Calculated properties

[transition-state theory on rev-vdW-DF2//r2SCAN+rVV10] bare TiN(100), reaction [C6H5O]* + MoCl5 → Cl* + [C6H5O]MoCl4 at a full inhibitor layer of phenol (bound by phenol → C6H5O* + ½ H2; 5.6 per nm²), 1.78 nm² cell, gas at 10 Pa (remark: not checked against measurements; from a constrained structure, not a true saddle; its electronic state is in doubt; the adsorbed precursor is ionized, so this holds only at about one per cell; with estimated vibrations): common logarithm of the forward reaction rate coefficient (per second, from the adsorbed state) at 400 °C = -36.7
[transition-state theory on rev-vdW-DF2//r2SCAN+rVV10] clean ruthenium (0001) surface, reaction [C4H9Si]H* + HfCl4 → [C4H9Si]HfCl3* + HCl at a full inhibitor layer of butylsilane (bound by SiH3(nBu) → SiC4H10* + H2; 6.3 per nm²), less one molecule per cell,, 1.57 nm² cell, gas at 10 Pa (remark: not checked against measurements; from a constrained structure, not a true saddle; the reference layer relaxed to a lower form; the top may be a constrained point on the way into the layer; with estimated vibrations): common logarithm of the forward reaction rate coefficient (per second, from the adsorbed state) at 250 °C = -16.1
[transition-state theory on optB88-vdW//r2SCAN+rVV10] a-HfO₂ with an OH site density of 6.7 sites/nm², reaction HfCl4 → HfCl3* + Cl* at a full inhibitor layer of butyl(dimethylamino)dimethylsilane (bound by SiMe2(nBu)(NMe2) + H* → SiC6H15* + C2H7N; 2.5 per nm²), less one molecule per cell,, 1.19 nm² cell, gas at 10 Pa (remark: not checked against measurements; an unconfirmed saddle; one patch of a glass that a learned potential made; with estimated vibrations): common logarithm of the forward reaction rate coefficient (per second, from the adsorbed state) at 250 °C = -2.5
[transition-state theory on rev-vdW-DF2//r2SCAN+rVV10] clean copper (110) surface, reaction Ru(tmm)(CO)3 → Ru(tmm)(CO)2* + CO* (Ru(tmm)(CO)3 = tricarbonyl(trimethylenemethane)ruthenium), 1.08 nm² cell, gas at 10 Pa (remark: this method missed its lab check on sticking probabilities; a higher saddle may lie on the way; the adsorbed molecule has a nearly broken bond; with estimated vibrations): common logarithm of the forward reaction rate coefficient (per second, from the adsorbed state) at 250 °C = 5.5
[transition-state theory on rev-vdW-DF2//r2SCAN+rVV10] a-SiO₂ with an OH site density of 4.1 sites/nm², reaction O-H* + CoCp(CO)2 → O-Co(CO)2* + CpH (CoCp(CO)2 = dicarbonyl(cyclopentadienyl)cobalt) at a full inhibitor layer of bis(dimethylamino)dimethylsilane (bound by SiMe2(NMe2)2 + H* → SiC4H12N* + C2H7N; 2.1 per nm²), 1.45 nm² cell, gas at 10 Pa (remark: not checked against measurements; one patch of a glass that a learned potential made; the slab has a lower form; with estimated vibrations): common logarithm of the forward reaction rate coefficient (per second, from the adsorbed state) at 250 °C = -8.6
[transition-state theory on optB88-vdW//r2SCAN+rVV10] bare W(110), reaction SiH3(NiPr2) → SiH2(NiPr2)* + H* (SiH3(NiPr2) = (diisopropylamino)silane) at a full inhibitor layer of aniline (bound by aniline → C6H6N* + ½ H2; 2.7 per nm²), less one molecule per cell,, 1.48 nm² cell, gas at 10 Pa (remark: not checked against measurements; with estimated vibrations): common logarithm of the forward reaction rate coefficient (per second, from the adsorbed state) at 250 °C = 11.5
[transition-state theory on ωB97M-V//r2SCAN+rVV10] a-Al₂O₃ with an OH site density of 7.2 sites/nm², reaction O-H* + Si3H8 → O-SiH(SiH3)2* + H2, 1.11 nm² cell, gas at 10 Pa (remark: r2SCAN+rVV10 missed its lab check on sticking probabilities; a higher saddle may lie on the way; an unconfirmed saddle; an upper limit; from a constrained structure, not a true saddle; includes a surface proton's move; one patch of a glass that a learned potential made; other bonds change too; the slab has a lower form): common logarithm of the forward reaction rate coefficient (per second, from the adsorbed state) at 250 °C = -0.6